With LAK on r2SCAN geometries, we obtain for an O atom (bonded to 4 In; 2.49 Å from the defect) at interstitial H (charge -1; as a hydroxyl; nearest metals In at 2.5 Å, In at 2.6 Å, In at 2.7 Å, In at 2.9 Å and In at 3.0 Å) in am-In2O3 (remark: such values missed their lab check; a learned potential made the glass; it may ionize in a larger cell; metals trap two of the electrons, and in HSE06 such forms are almost never as stable as charge +1) a quadrupole coupling C_Q of ¹⁷O of 2.24 MHz.
Calculations on a regular Al atom (as a self-trapping site) near the interface of amorphous Al2O3 on amorphous InGa3Zn2O8 (1.8 Å into the amorphous Al2O3 from interface 1, at a site bonded to 4 O, Fermi level at the VBM of amorphous InGa3Zn2O8) with r2SCAN (remark: one site in one model; not checked against measurements) yield a formation energy from the neutral site as built (charge 0) of 0.00 eV.
With HSE06 on r2SCAN+rVV10 geometries, we obtain for antipolar Pbca-HfO2 with 6.25% of the host cations replaced by strontium and 3.12% of the oxygen sites left vacant to compensate (εxx = εyy = +2% referred to the polar phase's (111) plane, this phase's own lowest-energy orientation, one SQS realization, Hf30Sr2O62) (remark: not checked against measurements; the polar phase is strongly distorted) an energy relative to the polar Pca21 film of -10.2 meV per formula unit.
Calculations on N on Si's site next to Sn on Si's site in diamond cubic Si (Fd-3m) (net spin 1 μB at charge 0 and 0 μB at charge -1) with r2SCAN (remark: this method missed its lab check) yield a transition level above valence band (0/-1) of 0.72 eV and a transition level below conduction band (0/-1) of 0.05 eV.